DFT results

Task: estimate the r2SCAN meta-GGA result for KTa20Te10 [I4/m].
Answer: density 10.68 g cm⁻³, energy above the lowest-energy combination of other phases 46 meV atom⁻¹, cohesive energy Ec 6.16 eV atom⁻¹ and N(EF) 0.79 per eV per atom

Task: estimate the r2SCAN meta-GGA result for NbC6 [R-3m].
Answer: calculated bandgap 0.00 eV

Task: estimate the r2SCAN meta-GGA result for NiPd5In2 [I4mm].
Answer: largest local moment 0.70 μB, net magnetization 0.00 T, Fermi-level spin polarization magnitude 0.00 % and energy change from FM to the most stable non-FM ordering -18 meV per magnetic atom

Task: estimate the r²SCAN+U result for CrTiMoO6 [P-421m].
Answer: E_form -2.53 eV atom⁻¹

Q: What does r2SCAN meta-GGA give for Ba2GeSiP4 [Pbca]?
A: The net magnetization is 0.00 Bohr magnetons per atom.

Task: estimate the r2SCAN meta-GGA result for Co4Pt3Sb [R-3m].
Answer: volume 14.1 Å³/atom

Task: estimate the r2SCAN meta-GGA result for CsFeO2 [P21].
Answer: E_form -1.72 eV atom⁻¹

Task: estimate the r2SCAN meta-GGA result for a (10-11)-oriented surface of Hf3GeC2 [P63/mmc].
Answer: γ_surf 2.23 J m-2